DFT results

the gas-phase dissociative ionization e⁻ + BMe2(OMe) → BMe(OMe) + CH3⁺ + 2 e⁻ by B2GP-PLYP-D3(BJ)//ωB97X-D3(BJ) (remark: not checked against measurements) => thermodynamic threshold (T = 0 K) 14.03 eV
the gas-phase ion-pair formation e⁻ + CF2=CFCH=CH2 → CF2CFCHCH⁺ (rearranged) + H⁻ + e⁻, parent molecule: 1,1,2-trifluoro-1,3-butadiene by r2SCAN-D4//ωB97X-D3(BJ) (remark: not checked against measurements) => thermodynamic threshold (T = 0 K) 11.06 eV
Rh3HfB (#221), geometry optimized at the r²SCAN level by HSE06 (remark: its Fermi surface is small, so slight doping could change this greatly; it has a gap, or nearly one, in some functional, so may be no metal) => ρ₀ × λ, isotropic constant electron mean free path 753 ×10⁻¹⁶ Ω m²
protonolysis reaction ZrF4(g) + HI(g) → ZrF3I(g) + HF(g) by transition-state theory with Eckart tunneling on ωB97M-V//ωB97X-D3(BJ) (remark: this method missed its lab check on rates) => log10 k at 100 °C (high-pressure limit, k in cm³ molecule⁻¹ s⁻¹) -17.8, log10 k at 200 °C (high-pressure limit, k in cm³ molecule⁻¹ s⁻¹) -16.7, log10 k at 300 °C (high-pressure limit, k in cm³ molecule⁻¹ s⁻¹) -15.9, log10 k at 400 °C (high-pressure limit, k in cm³ molecule⁻¹ s⁻¹) -15.4
one Mn atom on free-standing monolayer 1T-PtSe2 with one Se vacancy in the upper face by r2SCAN+rVV10 (remark: not checked against measurements; the top is a crossing of two electronic states; from below, a trap on the path costs more to leave; leaving the opening costs more) => penetration barrier from above, relative to the landing site 1.89 eV, Ea for penetration of the sheet from below, from the landing site 0.62 eV
InAl7N8 (Cm), W on In's site, an ordered alloy by r2SCAN with HSE06 band edges (remark: spin-orbit coupling matters here, and is left out; less sure for a partly filled d or f shell; the host's gap may be too narrow) => transition level ε(+1/+2) measured from the VBM 2.36 eV, transition level ε(+1/+2) measured down from the CBM 2.17 eV, transition level ε(0/+1) measured from the VBM 3.85 eV, transition level ε(0/+1) measured down from the CBM 0.68 eV
ScF3(100) at its fivefold site, ligand transfer F* + Si(CH3)4 → CH3* + SiF(CH3)3, which hands CH3 to a top Sc atom (originally bonded to 5 F), 1.62 nm² cell by ωB97M-V//r2SCAN+rVV10 (remark: not checked against measurements) => adsorption energy of the unreacted molecule (negative = exothermic) -0.84 eV, E(adsorbed products) − E(separated reactants) 0.05 eV, ΔE_rxn (separated reactants → separated products, lowest-energy surface configuration found) 1.20 eV
V_Mo substitution paired with a neighbouring Se vacancy in unsupported monolayer 2H-MoSe2 by HSE06 (remark: such sites, shapes and spins missed their lab check) => total magnetic moment (spin only) in charge state +1 2 μ_B, shortest V–Se interatomic distance at charge +1 2.41 Å, Bader charge on V (q = +1) 1.27 e, total magnetic moment (spin only) in charge state 0 1 μ_B, shortest V–Se interatomic distance at charge 0 2.43 Å, Bader charge on V (q = 0) 1.26 e
VN(001)/P4mm-KNbO3(001)/VN(001) capacitor under short-circuit boundary conditions, 17 cation planes thick, ending in KO, rock-salt VN strained to fit the film, abrupt single-domain model, polarity named as it started by r2SCAN+rVV10 (remark: not checked against measurements; the film lost most of its polarization as it relaxed; carriers spilled into the film in r2SCAN+rVV10, so barriers and fields reflect a pinned band edge, not the interface; rough, as the potential in the film isn't linear) => electric displacement field at the center of the film 4.9 μC/cm²
Pca2_1 ZrO2 (100) slab in vacuum (6 cation layers), polarization along c, H2O adsorbed on both sides, 4 per side per 26 Å² surface cell by one-shot HSE06 on r2SCAN+rVV10 orbitals and geometries (remark: the same calculation in r2SCAN+rVV10 missed its lab check) => surface formation energy (mean of both faces, relative to the crystal and free H2O at 0 K) -0.7 J/m², ΔE_ads per H2O vs. the bare slab (exothermic if negative) -0.820 eV
bond-breaking step that turns adsorbed CH2OH into adsorbed CHOH plus hydrogen adatom on Al/Rh-terminated RhAl(110) by RPBE//rev-vdW-DF2 => activation energy from the adsorbed reactant 0.75 eV
amorphous ternary oxide containing gallium and zinc in a mole ratio of 1 to 1, Ga atom (neighbours O at 1.80, 1.84, 1.87 and 1.87 Å; nearest metal Zn at 2.93 Å; 4.58 Å from the defect) at an O vacancy (charge +1; the missing O was bonded to 2 Ga and 1 Zn; nearest metals Ga at 1.8 Å, Zn at 2.5 Å, Ga at 2.7 Å, Zn at 3.6 Å and Ga at 3.7 Å) by r²SCAN (remark: not checked against measurements; a learned potential made the glass; this method's Ga and In couplings were 30 to 70% too small in two measured radicals; the isotropic part lacks core polarization; this form is never the stable one in HSE06) => isotropic component of the ⁶⁹Ga hyperfine coupling tensor 70.9 MHz, smallest-magnitude principal component of the ⁶⁹Ga HFC tensor 67.8 MHz, intermediate-magnitude ⁶⁹Ga A-tensor principal component 68.0 MHz, ⁶⁹Ga hyperfine coupling Azz (largest-magnitude principal value) 77.1 MHz
isolated system of one neutral xenon atom and one neutral barium atom, sign convention: + for a positive Ba end, state: lowest found by scalar-relativistic r2SCAN => net electric dipole at a pair distance of 3.75 Å -2.56 D, net electric dipole at a pair distance of 4 Å -2.13 D, net electric dipole at a pair distance of 4.4 Å -1.39 D
SiC (#216), C-site Ge at the (111) ISF, net charge 0 e by PBEsol on rescaled r2SCAN geometries (VASP) (remark: not checked against measurements) => E_seg at the site nearest the fault plane, negative for binding -0.039 eV
H loss from COH* to give CO* and H* on the N-terminated (10-11) facet of epsilon-TaN by rev-vdW-DF2 (remark: this method missed its lab check) => activation energy from the adsorbed reactant 0.50 eV
amorphous mixed oxide of indium, gallium and zinc in the atomic proportions 2:1:2, O atom (bonded to 2 In, 1 Ga and 1 Zn; 2.77 Å from the defect) at interstitial H (charge -1; as H on metal; nearest metals Zn at 1.7 Å, Zn at 1.7 Å, In at 2.7 Å, In at 3.2 Å and Zn at 3.4 Å) by LAK on r2SCAN geometries (remark: such values missed their lab check; a learned potential made the glass; usually not the lowest form at this charge; the sign means little, as η is near 1) => ¹⁷O quadrupolar coupling constant C_Q -1.66 MHz